| crystal | symmetry | system | method | remark | result |
|---|---|---|---|---|---|
| 4H-SiC | P63mc, no. 186 | carbon–chlorine defect pair (C_i–Cl_C), at the h site of C, total magnetic moment 1 μ_B for q = 0 and 0 μ_B for q = -1 | HSE | it has rearranged away from the named sites; such values missed their lab check | full width at half maximum of the emission band at 0 K for hole capture at charge -1 0.46 eV |
| polar orthorhombic HfO2 | Pca21, no. 29 | nitrogen dopant on an oxygen site (N_O), O site with 3 Hf ligands, mean bond length 2.10 Å, net spin moment 1 μB when the charge is 0 and 0 μB when it is -1, metastable geometry at charge -1 | HISS | such values missed their lab check | 0 K emission peak width (FWHM) for capture of a CBM electron by the 0 charge state 0.54 eV; full width at half maximum of the emission band at 0 K for hole capture at charge -1 0.55 eV |
| corundum (Al2O3) | - | molybdenum dopant on an aluminum site (Mo_Al), spin-polarized, total moment 3 μB at charge state 0 and 2 μB at charge state -1 | HSE | such values missed their lab check | full width at half maximum of the emission band at 0 K for hole capture at charge -1 0.74 eV |
| GaN | - | zinc–cadmium defect pair (Zn_Ga–Cd_Ga), spin magnetic moments of 1 and 0 μB in charge states -1 and -2, respectively, metastable in charge state -2 | DD-r2SCAN | the pair isn't bound at some charges; such values missed their lab check | 0 K emission peak width (FWHM) for capture of a CBM electron by the -1 charge state 0.39 eV; full width at half maximum of the emission band at 0 K for hole capture at charge -2 0.34 eV |
| diamond (C) | - | substitutional oxygen dopant (O_C), spin-polarized, total moment 0 μB at charge state 0 and 1 μB at charge state -1 | HSE | the spin is unsure; may be a broken-symmetry spin state; such values missed their lab check | 0 K emission peak width (FWHM) for capture of a CBM electron by the 0 charge state 0.14 eV; full width at half maximum of the emission band at 0 K for hole capture at charge -1 0.27 eV |